First-principles data

monoclinic Pb2SeSO6 in Pm, monoclinic, -2% biaxial strain in the (010) plane; PBEsol; first-shell Pb bond distance (max.) 3.016 Å; perpendicular strain ε⊥ along the (010) normal 1.511 %
hexagonal Zn9Co2K in P6/mmm, hexagonal, at 9 GPa; LDA (VWN); mean density of states in a window of roughly ±0.4 eV centred on EF 0.647 states/eV per atom
BiNbTe4 in P21/m; r²SCAN+D3(BJ); heat of formation -0.2 eV per atom
Pb4SiGe3 in Pm; PBE; ρ_calc 6.896 g cm⁻³; ⟨dNN⟩ 2.637 Å; cell length a 7.613 Å; unit cell dimension b 4.370 Å; lattice parameter c 7.780 Å; ∠(a, c) of the conventional cell 90.06 degrees
rutile NiF2 in P42/mnm, tetragonal; PBE; bulk modulus B0 109 GPa; vs experiment: bulk modulus = 120.7 GPa (adiabatic)
B2 GaCo in Pm-3m, cubic; PBE; cell length a 2.891 Å; ρ_calc 8.845 g cm⁻³; ⟨dNN⟩ 2.503 Å; vs experiment: a = 2.86 Å (B2)
Nb4TaVC2N4 in Cm, +2% uniaxial strain along [100]; PBEsol; V/N 11 Å³/atom
tetragonal InPdAu2 in P4/mmm, tetragonal; PET-MAD-S 1.6 (machine-learned potential) (remark: without LO-TO splitting); highest phonon wavenumber at q = 0 (without LO–TO splitting) 155 cm-1
L12 ScIr3 in Pm-3m; WC; mean density of states in a window of roughly ±0.2 eV centred on EF 1.012 states/eV per atom; Fermi velocity averaged over the Fermi surface 4.063 10⁵ m/s
PtPdCo2Si4 in Pm, -3% uniaxial strain along [010]; PBE; cell length a 5.374 Å; unit cell dimension b 3.314 Å; lattice parameter c 6.002 Å; ρ_calc 8.262 g cm⁻³; ⟨dNN⟩ 2.325 Å; shortest Pt–neighbor distance in the first coordination shell 2.436 Å
cubic CuRh in Pm-3m, cubic; PET-OMat-S (machine-learned potential); heat of formation 0.2 eV per atom
cubic Laves phase Zn2Hf; PBEsol; lowest zone-center optical phonon frequency (negative if imaginary) 91.31 cm-1